First-principles data

formula & space group & theory & maximum PM-phase persistent d-shell moment [Bohr magnetons] & largest equal-time local magnetic moment of any d shell [Bohr magnetons] & QP mass enhancement \\
\hline
NbCuSe2 & P63mc & PBEsol+DMFT & 0.053 & 1.702 & 1.081 \\